We ran DFT (LDA) on ordered Na₂Zn₀.₅Cd₀.₅S₂ in No. 23 (remark: doubtful: it includes the strain energy of another functional's geometry) and found that its excess enthalpy over a mechanical mixture of Ibam Na₂ZnS₂ and Ibam Na₂CdS₂ is 7.167 meV atom⁻¹.